DFT results

| compound | symmetry | functional | crystal density [g/cc] | decomposition energy (negative if stable) [meV atom⁻¹] | atomization energy per atom [eV atom⁻¹] | N(E_F) [per eV per atom] |
|---|---|---|---|---|---|---|
| BiSc2Te | P-6m2, no. 187 | r2SCAN | 6.62 | -18 | 4.27 | 0.46 |